First-principles data

1. WC-type TaN, vacancy-mediated vanadium diffusion on the Ta sublattice, path: the lowest for long-range travel within one plane: RPBE (remark: not checked against measurements) lowest principal value of the saddle's elastic dipole less the ground state's orientation average (positive if it expands the crystal) -0.3 eV, middle principal value of the saddle's elastic dipole less the ground state's orientation average (positive if it expands the crystal) 3.3 eV, highest principal value of the saddle's elastic dipole less the ground state's orientation average (positive if it expands the crystal) 16.9 eV
2. anatase TiO<sub>2</sub> (I4<sub>1</sub>/amd, No. 141), interstitial La (La<sub>i</sub>) diffusion, path: the lowest for long-range travel within one plane, charge +3: HSE06 (remark: a rival form or path lies close; not checked against measurements) lowest principal value of the saddle's elastic dipole less the ground state's orientation average (positive if it expands the crystal) -16.0 eV, middle principal value of the saddle's elastic dipole less the ground state's orientation average (positive if it expands the crystal) -9.9 eV, highest principal value of the saddle's elastic dipole less the ground state's orientation average (positive if it expands the crystal) 0.2 eV